At the PBEsol on HSE06 geometries level, the silicon-copper pair (Si_Hf–Cuᵢ) in baddeleyite-type hafnia (charge 0, spin 1/2, about C1 symmetry, nucleus: O with 1 Cu at 2.02 Å and 3 Hf at 2.13 to 2.22 Å, 2.02 Å from the atom with the most spin) shows a ¹⁷O isotropic hyperfine coupling constant of -34.3 MHz, a ¹⁷O dipolar hyperfine coupling T (A∥ = a_iso + 2T) of -8.35 MHz, a ¹⁷O nuclear quadrupole coupling e²Qq/h of -1.56 MHz and a ∫(ρ↑ − ρ↓) dV over the atom's Voronoi cell of 0.057 electrons.
According to HSE06 ΔSCF on HSE06+D3(BJ) geometries, a Si atom (bonded to 4 O at 1.57 to 1.77 Å; 3.4 Å from the defect's centre; 4.5 Å into the amorphous SiO2 from the interface) at an O vacancy (charge +2; 2.7 Å into the amorphous SiO2 from the interface) in a stack of single-layer MoS₂ with an amorphous SiO₂ overlayer (remark: atoms' shifts narrowly missed their lab check; one small model of the interface; atoms move off their sites; not converged with the cell's size; the frozen core made Si's shifts 12% too large in test molecules) has a Si 2p core-level shift with respect to the mean binding energy in the interior of a-SiO₂ without the defect of 1.66 eV.
According to r²SCAN+rVV10, a loss peak (mostly the O-C stretch of CH3 bonded to O) in the infrared difference spectrum (after less before, reacting groups only, field normal to the surface, 20 cm-1 line width) of the step O-Hf(OMe)3* → O-HfH(OMe)2* + H2C=O (earlier: Hf(OMe)4 monomer binds at O-H and loses OMe as MeOH) on α-cristobalite SiO₂(101) with a single-silanol density of 4.9 nm⁻² (in-plane cell area of 1.6 nm²) (remark: such values missed their lab check in r2SCAN+rVV10; the product may have lower forms) has a harmonic frequency ω of 1207 cm⁻¹.
At the RPBE//rev-vdW-DF2 level, the reaction Si3H8* → SiH3SiH2* + SiH3* on Ni/Si-terminated NiSi(111) precovered with 1.9 (EtCp) per nm² (in-plane cell area 1.54 nm²) (remark: the barrier may be too high, as the path starts above the reactants' lowest state; the saddle has no imaginary mode on a rigid slab; an earlier saddle may be higher; the clean surface's value is doubtful; the clean surface's cell may differ in width) shows a ΔEa,app (covered − clean), with gas-phase reference states of 0.24 eV.
At the TASK on r²SCAN geometries level, Al-doped wurtzite CdSe (P6₃mc) with 6.25% of the Cd sites replaced by Al (1.1×10²¹ cm⁻³) (neutral dopant repeated periodically, cell clamped at the dopant-free r2SCAN+rVV10 lattice, SO coupling ignored) (remark: not checked against measurements) shows a VBM energy of the doped crystal relative to the pristine VBM, after alignment at the host cores of -0.064 eV, a VBM spectral weight of 82 %, an Al share of the VB edge of 0.1 %, a CBM shift upon doping, with host-core alignment of -0.184 eV, a spectral weight retained by the conduction band edge of 97 % and an Al-projected weight of the conduction-band edge of 3.4 %.
According to r²SCAN+rVV10, the band of the Si-N stretch of NH2 bonded to Si (2 modes per cell) at the reacting site after the step N-H* + Mo(NtBu)2(NMe2)2 → N-Mo(NtBu)2(NMe2)* + HNMe2 on β-Si3N4(0001) with 6.0 NH2 and 6.0 NH per nm² (1.5 nm² cell) (remark: such values missed their lab check in r2SCAN+rVV10; the product may have lower forms) has an ω_harm (intensity-weighted mean) of 847 cm⁻¹ and a harmonic frequency with H replaced by D of 809 cm⁻¹.
At the r²SCAN+rVV10 level, the ligand transfer F* + B(NMe2)3 → NMe2* + BF(NMe2)2, which hands NMe2 to a top La atom (originally bonded to 9 F) on LaF₃(0001) slab (surface area of 1.33 nm² per cell) (remark: other bonds change too) shows a N-La distance of the newly formed bond in the product of 2.51 angstrom.
According to DFT-HSE06, As-on-Ga substitution close to the Al₂O₃/In₀.₅Ga₀.₅As(110) heterointerface (distance 9.1 Å into In₀.₅Ga₀.₅As from interface 2, (110) lower face of In₀.₅Ga₀.₅As meeting Al₂O₃, site coordinated by 4 As) (remark: one site in one model; shallow levels aren't counted) has a q(EF = E_VBM), In₀.₅Ga₀.₅As of 2 e and a stable charge state at the CBM of In₀.₅Ga₀.₅As of 1 e.
According to DFT-HSE06, iron replacing bismuth (Fe_Bi) in α-bismuth telluride (Δμi = 0 for all elements, relative to the elemental phases) (remark: not converged with the cell's size; a hybrid suits this metal reservoir poorly; not checked against measurements) has a formation energy at the VBM for charge state 0 of 0.39 eV.
According to r²SCAN + SOC, CaCuSn in Imm2 (r2SCAN structure, axes a < c < b) has a ballistic-limit conductance per cross-sectional area, current crossing the (111) plane of 0.346 ×10¹⁵ S/m².
According to DFT-HSE06, C on Si's site next to C on Si's site in 3C-SiC in F-43m (3C polytype, charge +1, spin 1/2, about Cs symmetry, nucleus: Si with 4 C at 1.88 to 1.92 Å, 4.3 Å from the atom with the most spin) (remark: the isotropic part lacks core polarization) has a Si-29 contact hyperfine constant of -13.1 MHz and a b(²⁹Si) (A∥ = a + 2b) of -2.03 MHz.
At the ωB97M-V/C-PCM//B3LYP-D4 level, the aqueous reaction H3PO4 + Ge(OH)2(GeH3)(OGeH3) → P(O)(OH)2(OGe(OH)2(GeH3)) + GeH3(OH) (undissociated molecules at 1 mol/L in pure water, no explicit solvent) (remark: checked against only a few measurements) shows a G(products) − G(reactants) at 25 °C of -7.2 kJ/mol.
According to RPBE//rev-vdW-DF2, AlH(CH3)2 adsorbed on Al-terminated RuAl(100) precovered with 11.2 CO per nm² (1.07 nm² cell) (remark: the same calculation in rev-vdW-DF2 missed its lab check on clean surfaces; an adsorbed state may be short-lived) has a chemisorption or physisorption energy (negative if bound) of 0.15 eV.
According to r²SCAN+rVV10, the reaction Al-O + NH3 → Al-NH2 + H-O of one molecule with one Al-O bond in amorphous LaAlO3 (at one 1.78 Å bond picked for a low transition state and for a low product, with the attacked Al bonded to 4 O, and the leaving O to 3 Al and 1 La at angles of 91°, 92° and 175° to the bond, in the product) (remark: a learned potential made the glass; other bonds change too) has a Bader charge on the attacked Al atom of 2.47 e, a partial charge (Bader) on the leaving O of -1.54 e, an atoms-in-molecules (AIM) net charge of the molecule's nitrogen of -1.66 e and a Bader charge q(H) of the transferred atom of 0.64 e.
According to PBEsol on rescaled r²SCAN geometries, migration of the carbon interstitial in ZrSi₂ (zirconium disilicide) in Cmcm, no. 63 (remark: not checked against measurements; the barrier for three-dimensional diffusion is at rougher settings; one hop wasn't confirmed by a DFT saddle, so a barrier may be higher) has a 3D migration energy barrier Em without zero-point correction of 1.53 eV and a 3D diffusion barrier with r2SCAN zero-point correction of 1.48 eV.
According to r²SCAN+rVV10, a C atom (bonded to 3 C and As) of intact adsorbed AsH2(tBu) on uncovered (111) face of copper (θ = 1.14 nm⁻²) has a bonded C–C distance of 1.52 angstrom, a bond length d(C-As) of 2.01 angstrom and a vertical distance above the highest heavy atom of the adsorbate-free surface of 3.7 angstrom.